Simulation summary

When a neutral N interstitial in TaAl (P4/mmm) (32-atom cell, Ta-rich) is calculated with MACE-MPA-0 (machine-learned potential), the formation energy is -1.37 eV.
As measured, Lu2O3 (cubic, Ia-3) has a band gap of 5.8 eV. We ran DFT (PBEsol) on hexagonal lutetium oxide and found that its theoretical smallest direct gap is 3.776 eV.
We ran r2SCAN+SOC on a 2D form of ordered Zr$_{0.5}$Ti$_{0.5}$Se$_{2}$ (P2/m) (3 layers) (remark: doubtful) and found that its density of states within about 0.2 eV of the Fermi level is 0.110 states/eV per atom.
When the (001) surface plane of calcium iodide (CaI$_{2}$) (Pnnm) (11.4 Å film) is calculated with DFT (PBE) (remark: doubtful: it includes the strain energy of another functional's geometry), the surface energy is 0.24 J/m2.
We ran DFT (PBE) on a GeSi$_{5}$(100) slab (Imm2) (3.9 Å film, hydrogen-capped) and found that its theoretical smallest direct gap is 2.154 eV.
When Ba2CaMoO6 (Fm-3m) is calculated with DFT (r2SCAN) (remark: doubtful), the electron effective mass is 0.90 m_e.
When BaAgNiP$_{2}$ (barium silver nickel phosphide) (I-4m2) is calculated with MACE-MPA-0 (machine-learned potential) (remark: doubtful: it relaxed to a cell whose proportions differ from the given one's by over 8%), the shear modulus (Hill average) is 24.56 GPa, the Young's modulus (Hill average) is 65.25 GPa, the elastic constant C11 is 115.9 GPa, the elastic constant C12 is 34.23 GPa, the elastic constant C13 is 49.95 GPa and the elastic constant C33 is 76.20 GPa.
We ran DFT (PBEsol) on the (010) surface plane of FeNiB$_{2}$ (iron nickel boride) (Amm2) (7.1 Å film) and found that its mean distance to the nearest neighbour is 1.924 Å, its distance between the film's outermost nuclei is 5.669 Å and its shortest distance between two atoms is 1.754 Å.
We ran DFT (r2SCAN) on the point defect $\mathrm{Co_{Cu}}$ in Al-Cu compound AlCu (P-6m2) (1 in 18) and found that its lattice constant a is 2.753 Å, its lattice constant c is 4.007 Å, its mean distance from the doped site to its 12 nearest neighbours is 2.635 Å and its change in volume per atom is -0.779 %.
We ran DFT (PBEsol) on the (100) surface of rammelsbergite (NiAs2) (Pnnm) (11.7 Å film) and found that its density of states within about 0.2 eV of the Fermi level is 0.311 states/eV per atom.
We ran DFT (PBEsol) on a (101) film of Ni2TlS2 (about 7 Å thick, with O for the outermost S) and found that its work function is 4.66 eV.
When a neutral Ge vacancy (site 4 of 7) in PbGe7 (P3m1) (32-atom cell) is calculated with DFT (PBE), the mean outward shift of the defect site's first shell of neighbours is -0.608 Å and the largest shift of a host atom is 2.157 Å.
When the neutral point defect $\mathrm{V_{C}}$ (next to 3 Si and 1 Ti) in TiSiC$_{2}$ (P3m1) (36-atom cell, from the pure elements) is calculated with DFT-LDA (remark: doubtful: it includes the strain energy of another functional's geometry), the formation energy is 2.47 eV.
When As substituting for Se (site 3 of 3) in SnSSe (Cm) (12.5% As) is calculated with DFT (PBE) (remark: doubtful), the net spin moment of the cell is 0.335 μB and the largest spin moment on one atom is 0.075 μB.
As measured, PbTe (cubic, Fm-3m) has an electron affinity of 4.6 eV (298 K). We ran hybrid DFT (HSE06) on the (001) surface plane of altaite (lead telluride) (9.7 Å film) and found that its electron affinity is 3.55 eV.
We ran DFT-LDA on the (010) surface of TaNb3O8 (Cmmm) (3.5 Å film) (remark: doubtful: it includes the strain energy of another functional's geometry) and found that its surface energy is 1.58 J/m2.